Simulation summary

We ran PET-OMat-S (machine-learned potential) on SrPd$_5$Ge$_2$ [Immm, no. 71] (remark: without LO-TO splitting) and found that its highest Γ-point phonon frequency is 241 cm⁻¹. We ran PET-MAD-S 1.6+D3(BJ) (machine-learned potential) on Sn$_2$H$_6$Cl$_5$SeTa [Cmc2$_1$, no. 36] (remark: without LO-TO splitting) and found that its highest Γ-point phonon frequency is 2027 cm⁻¹. We ran PBEsol on WRe$_4$Al [F$\bar{4}$3m, no. 216] (remark: without LO-TO splitting) and found that its highest Γ-point phonon frequency is 300 cm⁻¹. When Mg3GeO [Pm-3m] is calculated with MACE-MPA-0 (machine-learned potential) (remark: without LO-TO splitting), the highest Γ-point phonon frequency is 399 cm⁻¹. When CaSnBi$_2$O$_8$ [Cmmm, no. 65] is calculated with PBEsol (remark: without LO-TO splitting), the highest Γ-point phonon frequency is 661 cm⁻¹. We ran PET-OMat-S (machine-learned potential) on AgCd2SbSe4 [Cm] (remark: without LO-TO splitting) and found that its highest Γ-point phonon frequency is 197 cm⁻¹. We ran PET-OMat-S (machine-learned potential) on V3Ta2Al [P4/mmm] (remark: without LO-TO splitting) and found that its highest Γ-point phonon frequency is 316 cm⁻¹. When MgPbSSe [R3m, no. 160] is calculated with PET-OMat-S (machine-learned potential) (remark: without LO-TO splitting), the highest Γ-point phonon frequency is 226 cm⁻¹. When Y$_2$PtZn [P4/mmm, no. 123] is calculated with SevenNet-l3i5 (machine-learned potential) (remark: without LO-TO splitting), the highest Γ-point phonon frequency is 175 cm⁻¹. When Ir4N [Pm-3m] is calculated with PBEsol (remark: without LO-TO splitting), the highest Γ-point phonon frequency is 252 cm⁻¹. When Ni$_8$Ag [I4/mmm, no. 139] is calculated with MACE-MPA-0 (machine-learned potential) (remark: without LO-TO splitting), the highest Γ-point phonon frequency is 249 cm⁻¹. When CdGeO$_3$ [R$\bar{3}$c, no. 167] is calculated with PBEsol (remark: without LO-TO splitting), the highest Γ-point phonon frequency is 721 cm⁻¹. We ran PET-OMat-S (machine-learned potential) on Ba2CoCuN [P4/mmm] (remark: without LO-TO splitting) and found that its highest Γ-point phonon frequency is 744 cm⁻¹. When WO3 [P6/mmm] is calculated with PBEsol (remark: without LO-TO splitting), the highest Γ-point phonon frequency is 851 cm⁻¹. We ran MACE-MPA-0 (machine-learned potential) on USn [Pm$\bar{3}$m, no. 221] (remark: without LO-TO splitting) and found that its highest Γ-point phonon frequency is 126 cm⁻¹. We ran r²SCAN on SiSn [P6$_3$mc, no. 186] (+3% biaxial strain in the (0001) plane) (remark: without LO-TO splitting) and found that its highest Γ-point phonon frequency is 336 cm⁻¹. When Sr$_2$AgO$_2$I [R$\bar{3}$m, no. 166] is calculated with PBEsol (remark: without LO-TO splitting), the highest Γ-point phonon frequency is 541 cm⁻¹. When NbMoMgC [P$\bar{3}$m1, no. 164] is calculated with PBEsol (remark: without LO-TO splitting), the highest Γ-point phonon frequency is 668 cm⁻¹. We ran PET-OMat-S (machine-learned potential) on Ir$_8$AgAu [P2/m, no. 10] (remark: without LO-TO splitting) and found that its highest Γ-point phonon frequency is 216 cm⁻¹. We ran SevenNet-l3i5+D3(BJ) (machine-learned potential) on C3H5AuFN [P21/m, #11] (remark: without LO-TO splitting) and found that its highest Γ-point phonon frequency is 3064 cm⁻¹. When Nb$_2$CoMo$_6$ [C2/m, no. 12] is calculated with SevenNet-l3i5 (machine-learned potential) (remark: without LO-TO splitting), the highest Γ-point phonon frequency is 236 cm⁻¹. When Mo$_2$Co$_2$Al [Immm, no. 71] is calculated with HSE06 (remark: without LO-TO splitting), the highest Γ-point phonon frequency is 425 cm⁻¹. We ran MACE-MPA-0 (machine-learned potential) on CoPt$_3$GeSi$_3$ [Pm, no. 6] (remark: without LO-TO splitting) and found that its highest Γ-point phonon frequency is 403 cm⁻¹. When AgCrRh$_2$ [P4/mmm, no. 123] is calculated with PBEsol (remark: without LO-TO splitting), the highest Γ-point phonon frequency is 269 cm⁻¹.